Within r2SCAN, a neutral Si-on-Ge antisite (site 2 of 4) in ordered PtGe0.5Si0.5 (No. 6) (32-atom simulation cell, with respect to the elemental phases) is found to have a formation energy of -0.3 eV.
Within MACE-MPA-0+D3(BJ) (machine-learned potential), the Cs2GeI6(111) surface (No. 225) (19.6-Å-thick slab) is found to have a surface energy of 0.1 J/m2.